Computed values

1. cubic Ni$_{3}$Si in Pm$\bar{3}$m, Pb substitutional on Si (Pb$_{\mathrm{Si}}$), 1/8 substitution: SG4 substitution energy E$_{sub}$ 3.16 eV
2. tetragonal AgCu in P4/nmm, (100)-oriented surface, thickness t = 4.3 Å: PET-MAD-S 1.6 (machine-learned potential) surface energy γ 1.38 J/m²
3. tetragonal La$_{2}$Pd$_{4}$NiSb$_{3}$ in P$\bar{4}$m2, neutral vacant La site (Va$_{\mathrm{La}}$), 30-atom host supercell, chemical potentials taken from the elemental phases: optB88-vdW (remark: doubtful: it includes the strain energy of another functional's geometry) E$_{f}$ 4.14 eV
4. tetragonal TiTa$_{4}$Mo$_{5}$ in P4/mmm, (101)-oriented surface, thickness t = 9.4 Å: GGA-PBEsol surface energy γ 3.31 J/m²